bare Ru(0001), surface Ru atom (bonded to H and 9 Ru, and to Si of the adsorbate; 0.1 Å above the adsorbate-free surface's top heavy atom; one of 2 alike) beside reacted SiH2I2 (split into Si (on Ru), 2 × H (on Ru) and 2 × I (on Ru)), coverage 0.99 per nm² / r2SCAN+rVV10 (remark: other products may be lower) / ruthenium–hydrogen bond length 1.85 Å / minimum bond distance r_min(Ru–Ru) 2.60 Å / upper end of the Ru–Ru bond-length range 2.88 Å / surface–adsorbate Ru–Si bond length 2.31 Å